{"formula": "clean monoclinic HfO2(001) slab", "case": "F atom (bonded to Hf of the surface; accepting an H bond from O) of reacted HF (split into F (on Hf) and H (on O)), coverage 0.95 per nm²", "xc": "PBEsol ΔSCF on r2SCAN+rVV10 geometries", "remark": "not checked against measurements; the surface is metastable, as it has a lower form; other products may be lower", "F 1s XPS chemical shift referenced to the F atom bonded to H in the free HF molecule [eV]": -3.82}
{"formula": "amorphous gallium zinc oxide with an atomic Ga:Zn ratio of 1:2", "case": "Zn atom (with a share of the trapped electrons; neighbours O at 2.08, 2.10, 2.14 and 2.20 Å; nearest metal Zn at 2.52 Å; 4.44 Å from the defect) at interstitial H (charge -1; as a hydroxyl; nearest metals Ga at 2.4 Å, Zn at 2.5 Å, Zn at 2.5 Å, Zn at 2.6 Å and Zn at 3.0 Å)", "xc": "HSE06 ΔSCF on r2SCAN geometries", "remark": "not checked against measurements; a learned potential made the glass; it may ionize in a larger cell; metals trap two of the electrons, and in HSE06 such forms are almost never as stable as charge +1; without the cell's charged background, about 0.2 eV higher per unit of positive charge", "Zn 2p chemical shift in binding energy, referenced to the average of all Zn sites in the defect-free film [eV]": -0.55}
{"formula": "NbCp(CO)4 adsorbed on Si-terminated NbSi2(10-12)", "xc": "rev-vdW-DF2", "remark": "some starts fell apart, so it may be short-lived", "maximum C-C bond length within the adsorbate [Å]": 1.43, "maximum C–O bond distance in the adsorbate [Å]": 1.26}
{"formula": "gaseous GaH2(SiMe3)", "case": "name: dihydrido(trimethylsilyl)gallium", "xc": "ωB97M-V without VV10//ωB97X-D3(BJ)", "remark": "not checked against measurements", "static electronic polarizability (αxx + αyy + αzz)/3 [Å3]": 15.0}
{"formula": "polar orthorhombic ZrO2 with Ge substituting for 6.25% of the cations", "case": "stress-free, one quasi-random Zr30Ge2O64 cell, uniform polarization reversal through the tetragonal structure", "xc": "DFT-r2SCAN", "remark": "the same calculation in r2SCAN+rVV10 missed its lab check; real films switch at far lower fields", "intrinsic coercive field from the maximum slope of the switching path, forward [MV/cm]": 8.6, "homogeneous-switching coercive field from the path's steepest slope, backward [MV/cm]": 6.9}
{"formula": "a-TiO2 with a surface OH coverage of 4.1 per nm²", "case": "tricarbonyl(trimethylenemethane)ruthenium adsorbed, 1.46 nm² cell", "xc": "r2SCAN+rVV10", "remark": "one patch of a glass that a learned potential made", "shortest O–H distance between the molecule and the surface (O in the molecule, H in the surface) [Å]": 2.29, "Bader charge of the adsorbate [e]": 0.00}
{"formula": "elementary step CH3CHCHC* + * → CH2CHCHC* + H* on tetragonal WSi2(112) with Si termination", "xc": "optB88-vdW//rev-vdW-DF2", "remark": "not checked against measurements; the surface itself rearranges", "reaction energy with each species adsorbed separately [eV]": -0.23}
{"formula": "H-covered Si(001)-2×1 with unrebonded SB steps", "case": "reaction GeH4(g) + H* → GeH3* + H2(g) (exchange with a surface group; the molecule's Ge atom gives one of its own H atoms to the leaving group, and takes the surface's) at a surface Si atom at a step's edge, 4.73 nm² cell", "xc": "rev-vdW-DF2//r2SCAN+rVV10", "remark": "not checked against measurements; the saddle covers only part of the step", "activation barrier relative to the adsorbed state [eV]": 1.93, "transition-state energy relative to the separated reactants [eV]": 1.73, "Eb,rev referenced to the adsorbed products [eV]": 1.93, "overall energy barrier including desorption (largest rise from any state to a later one) [eV]": 1.93}